DFT (PBEsol) run on AuPd2Hf (space group P4/mmm) (remark: without LO-TO splitting) finished: highest zone-center phonon frequency = 198 cm-1
PET-OMat-S (machine-learned potential) run on AlHf2B6 (space group P6/mmm) (remark: without LO-TO splitting) finished: highest zone-center phonon frequency = 865 cm-1
DFT (PBEsol) run on YNi2Ga (space group P63/mmc) (remark: without LO-TO splitting) finished: highest zone-center phonon frequency = 256 cm-1
PET-MAD-S 1.6 (machine-learned potential) run on La2Mg3Ba (space group P4/mmm) (remark: without LO-TO splitting) finished: highest zone-center phonon frequency = 195 cm-1
DFT (PBEsol) run on Ta2CuO6 (space group P-1) (remark: not the ground state; without LO-TO splitting) finished: highest zone-center phonon frequency = 856 cm-1
DFT (PBEsol) run on Sc8Y (space group I4/mmm) (remark: without LO-TO splitting) finished: highest zone-center phonon frequency = 191 cm-1
DFT (PBEsol) run on CuCo5Ti4 (space group P4/mmm) (remark: without LO-TO splitting) finished: highest zone-center phonon frequency = 336 cm-1
DFT (PBEsol) run on InPdRhY (space group F-43m) (remark: without LO-TO splitting) finished: highest zone-center phonon frequency = 182 cm-1